Cd(CH4N2S)2(SCN)2·2H2O [P-1], N vacancy defect
functional: HSE06
charge-state transition level (2−/3−) referenced to the VBM: 3.74 eV
charge-state transition level (2−/3−) under the CBM: 0.99 eV

paratellurite (tellurium dioxide), Te-site Ni
functional: HSE06
charge-state transition level (3+/−) referenced to the VBM: 0.67 eV
charge-state transition level (3+/−) under the CBM: 3.49 eV
charge-state transition level (−/2−) referenced to the VBM: 0.68 eV
charge-state transition level (−/2−) under the CBM: 3.48 eV
charge-state transition level (2−/3−) referenced to the VBM: 3.93 eV
charge-state transition level (2−/3−) under the CBM: 0.23 eV

8H-ZnS [P63mc], P on S's site, site 2b at 1/3 2/3 0.22
functional: r2SCAN with HSE06 band edges
charge-state transition level (0/−) referenced to the VBM: 1.09 eV
charge-state transition level (0/−) under the CBM: 2.30 eV
experiment: ZnS (phase not stated): defect level above the valence band 550 meV, or 0.55 eV (for P, acceptor)

monoclinic zirconium dioxide [P2_1/c], Zr-site Sc adjacent to Zr-site Nb
functional: PBE0
charge-state transition level (+/0) referenced to the VBM: 0.81 eV
charge-state transition level (0/−) referenced to the VBM: 4.40 eV
charge-state transition level (−/2−) referenced to the VBM: 5.02 eV

AgGaSe4Si [I-4], Ag vacancy defect
functional: DD-RSH-CAM
remark: further charges may be stable
charge-state transition level (+/−) referenced to the VBM: 0.34 eV
charge-state transition level (+/−) under the CBM: 2.76 eV

Ca3OSi [Imma], O-site N
functional: HSE06
charge-state transition level (0/−) referenced to the VBM: 0.00 eV
charge-state transition level (0/−) under the CBM: 0.59 eV

Ca2O4Ti [Pnma], O-site F, 8d site (0.16, 0.54, 0.28)
functional: r2SCAN with HSE06 band edges
charge-state transition level (+/0) referenced to the VBM: 4.51 eV
charge-state transition level (+/0) under the CBM: 1.32 eV
charge-state transition level (0/−) referenced to the VBM: 5.31 eV
charge-state transition level (0/−) under the CBM: 0.52 eV

AsCu3S4 [Pmn2_1], Cu-site Nd, Wyck. 2a, frac. coords. 0 0.16 0
functional: r2SCAN with HSE06 band edges
remark: further charges may be stable; 4f levels left out
charge-state transition level (2+/0) referenced to the VBM: 0.43 eV
charge-state transition level (2+/0) under the CBM: 0.51 eV

Cd4S5Zn [R3m], S self-interstitial
functional: HSE06
charge-state transition level (2+/+) referenced to the VBM: 0.36 eV
charge-state transition level (2+/+) under the CBM: 1.84 eV
charge-state transition level (+/0) referenced to the VBM: 0.53 eV
charge-state transition level (+/0) under the CBM: 1.67 eV

gahnite (zinc aluminate), Al-site Si
functional: r2SCAN with HSE06 band edges
charge-state transition level (+/0) referenced to the VBM: 5.92 eV
charge-state transition level (+/0) under the CBM: 0.07 eV

chalcopyrite BCuSe2, Se-site As
functional: r2SCAN with HSE06 band edges
charge-state transition level (0/−) referenced to the VBM: 0.80 eV
charge-state transition level (0/−) under the CBM: 1.59 eV

AgCu2Se4Ta [P-42m], Se vacancy defect
functional: DD-RSH-CAM
charge-state transition level (+/0) referenced to the VBM: 0.22 eV
charge-state transition level (+/0) under the CBM: 2.59 eV
charge-state transition level (0/−) referenced to the VBM: 2.71 eV
charge-state transition level (0/−) under the CBM: 0.10 eV

LiBaAs [P-6m2], C on As's site
functional: r2SCAN+rVV10 with HSE06 band edges
charge-state transition level (3+/2+) referenced to the VBM: 0.13 eV
charge-state transition level (3+/2+) under the CBM: 1.09 eV
charge-state transition level (2+/+) referenced to the VBM: 0.18 eV
charge-state transition level (2+/+) under the CBM: 1.04 eV
charge-state transition level (+/0) referenced to the VBM: 0.40 eV
charge-state transition level (+/0) under the CBM: 0.82 eV

CdMgSeTe [R3m], Mg vacancy defect
functional: DD-RSH-CAM
remark: further charges may be stable
charge-state transition level (2+/2−) referenced to the VBM: 0.50 eV
charge-state transition level (2+/2−) under the CBM: 1.85 eV

As4Ca3In2 [Pnnm], In-site Sn
functional: DD-RSH-CAM
charge-state transition level (+/0) referenced to the VBM: 0.95 eV
charge-state transition level (+/0) under the CBM: 0.00 eV

P6S18Zn4 [C2/m], S-site Cl, Wyckoff 8j, x = 0.08, y = 0.35, z = 0.34
functional: DD-RSH-CAM
remark: further charges may be stable
charge-state transition level (+/−) referenced to the VBM: 2.06 eV
charge-state transition level (+/−) under the CBM: 1.46 eV

cuspidine (Ca4F2O7Si2), H interstitial defect
functional: r2SCAN with HSE06 band edges
charge-state transition level (+/−) referenced to the VBM: 4.17 eV
charge-state transition level (+/−) under the CBM: 2.29 eV

MgSe2Zn [Pmc2_1], Mg-site Al
functional: HSE06
charge-state transition level (+/0) referenced to the VBM: 2.96 eV
charge-state transition level (+/0) under the CBM: 0.04 eV

NaSe2Sm [R-3m], Na-site Mg
functional: r2SCAN+rVV10 with HSE06 band edges
remark: 4f levels left out
charge-state transition level (+/0) referenced to the VBM: 2.50 eV
charge-state transition level (+/0) under the CBM: 0.04 eV

BaF5Ga [P2_12_12_1], F self-interstitial
functional: r2SCAN with HSE06 band edges
charge-state transition level (+/0) referenced to the VBM: 1.54 eV
charge-state transition level (+/0) under the CBM: 6.99 eV
charge-state transition level (0/−) referenced to the VBM: 3.24 eV
charge-state transition level (0/−) under the CBM: 5.30 eV

alpha-quartz SiO2 [P3221], B on Si's site next to Hf on Si's site
functional: r²SCAN
remark: the host may rearrange around B_Si–Hf_Si(+1)
charge-state transition level (+/0) referenced to the VBM: -0.18 eV

AlNbO8Sr4 [P2_1/c], Sr vacancy defect, 4e Wyckoff site, (x, y, z) = (0.36, 0.72, 0.79)
functional: r2SCAN with HSE06 band edges
remark: further charges may be stable
charge-state transition level (2+/−) referenced to the VBM: 0.76 eV
charge-state transition level (2+/−) under the CBM: 3.85 eV
charge-state transition level (−/2−) referenced to the VBM: 1.30 eV
charge-state transition level (−/2−) under the CBM: 3.31 eV

O4Rb2TbY [P-3m1], H interstitial defect
functional: HSE06
remark: 4f levels left out
charge-state transition level (+/−) referenced to the VBM: 3.66 eV
charge-state transition level (+/−) under the CBM: 1.65 eV

DyNaSe2 [R-3m], Na-site Mg
functional: HSE06
remark: 4f levels left out
charge-state transition level (+/0) referenced to the VBM: 2.58 eV
charge-state transition level (+/0) under the CBM: 0.04 eV